First-principles data

Crystal; Symmetry; Functional; Heat of formation [eV atom⁻¹]
SrPd₂Sn₂; P4/nmm; r2SCAN; -0.7
ThGeS₃; Pnma; r2SCAN+rVV10; -1.3
C₃H₂N₂Cl₄; Cm; r2SCAN+D4; -0.1
PaOs4B4; P42/n; PBEsol; -0.4